Simulation summary

InGaZnO4 (amorphous, low density, 5.53 g/cm³), H atom (neighbours Ga at 1.63 Å (which has 3 O), Zn at 1.73 Å (2 O); nearest O at 2.49 and 2.73 Å) at an O vacancy holding two H (charge 0; as two H on metals; the missing O was bonded to 1 Ga and 2 Zn; nearest metals Zn at 1.7 Å, Ga at 2.2 Å, Zn at 2.6 Å, Zn at 3.3 Å and Ga at 3.7 Å) by DFT-r2SCAN (remark: such values missed their lab check, which had only other elements; a learned potential made the glass; includes a lasting rearrangement of the glass) -> ²H quadrupole coupling constant C_Q 0.079 MHz, quadrupole asymmetry parameter η 0.26
In-Ga-Zn oxide (amorphous, 2:1:2 metal atomic ratio), H atom (neighbours Zn at 1.79 Å (which has 4 O), In at 1.83 Å (5 O); nearest O at 2.50 and 2.64 Å) at interstitial H (charge -1; as H on metal; nearest metals Zn at 1.8 Å, In at 1.8 Å, Zn at 3.0 Å, Ga at 3.0 Å and In at 3.0 Å) by DFT-r2SCAN (remark: such values missed their lab check, which had only other elements; a learned potential made the glass; usually not the lowest form at this charge; includes a lasting rearrangement of the glass) -> ²H quadrupole coupling constant C_Q 0.072 MHz, quadrupole asymmetry parameter η 0.07